Computed values

Zn₂SnGeO₆ [R3] (-0.75% biaxial strain in the (10-10) plane) was studied in PBEsol, where its computed band gap Eg equals 1.48 eV.
Within RPBE, W₅MoN₆ [P-6m2] (at 5 GPa) is found to have a computed band gap Eg of 0.00 eV.
A 2D form of Hf₂TiS₃Se₃ (+1% biaxial strain in its plane) was studied in HSE06, where its computed band gap Eg equals 1.27 eV.
Within PBE, ordered W₀.₇₅Mo₀.₂₅ [R-3m] (-1% biaxial strain in the (0001) plane) is found to have a computed band gap Eg of 0.00 eV.
Within r²SCAN, Ti2IrPdSi4 [Pm] (+0.75% uniaxial strain along [010]) is found to have a computed band gap Eg of 0.00 eV.
La₂SSe₂ [P-6m2] (-1% biaxial strain in the (10-10) plane) was studied in r²SCAN, where its computed band gap Eg equals 1.53 eV.
Pb2ZrTiO6 [P4mm] was studied in HSE06, where its computed band gap Eg equals 3.71 eV.
Sb₈Te₉ [R-3m] (-1% uniaxial strain along [11-20]) was studied in PBE+D3(BJ), where its computed band gap Eg equals 0.00 eV.
NbBGe₂ [P3m1] (on the lattice of VBGe2) was studied in r²SCAN, where its computed band gap Eg equals 0.00 eV.
Within SCAN, ScLuAl₂O₆ [P2₁/c] is found to have a computed band gap Eg of 3.67 eV.
Within vdW-DF-C09, HfCl₃ [P-31m] is found to have a computed band gap Eg of 0.00 eV.
Within RPBE, calcite-type AlBO3 [R-3c] (-3% biaxial strain in the (0001) plane) is found to have a computed band gap Eg of 6.07 eV.
Within HSE06@PBE, ordered CdS₀.₅Se₀.₅ [R3m] (+1% biaxial strain in the (0001) plane) is found to have a computed band gap Eg of 1.53 eV.
Within WC, cubic PbTiO3 [Pm-3m] is found to have a computed band gap Eg of 1.46 eV.
Within GW (G0W0@LDA), KNbO₃ [Amm2] (-1% uniaxial strain along [100]) is found to have a computed band gap Eg of 3.88 eV.
Within PBE0@PBE, SiZrO4 [R-3m] is found to have a computed band gap Eg of 4.03 eV. Measurements on SiZrO4 (amorphous) find a band gap of 6.0 eV.
AlB₇N₈ [P-6m2] was studied in r2SCAN+rVV10, where its computed band gap Eg equals 3.87 eV.
Within MS2, InGaAlAs₃ [Imm2] is found to have a computed band gap Eg of 0.72 eV.
CrTiHfN₃ [P3m1] was studied in RPBE, where its computed band gap Eg equals 0.00 eV.
BaSrTi₂O₆ [P4/mmm] (-0.75% biaxial strain in the (001) plane) was studied in optB88-vdW, where its computed band gap Eg equals 1.87 eV. Measurements on Ba0.5Sr0.5TiO3 (alloy, Pm-3m) find an optical gap of 3.05 eV (film, spin-coated at 5500 rpm on Si(100), annealed 850 C, reflectance Tauc plot).
Within PBE+D4, In₂B₅P₂Sb₅ [Cm] is found to have a computed band gap Eg of 0.00 eV.
AlB₃N₂As₂ [Pmm2] (at 4 GPa) was studied in HSE06, where its computed band gap Eg equals 0.89 eV.
Mg₃HgS₂Se₂ [Cm] was studied in r²SCAN, where its computed band gap Eg equals 1.75 eV.
Within rev-vdW-DF2, Ca₂GaSi [Amm2] is found to have a computed band gap Eg of 0.00 eV.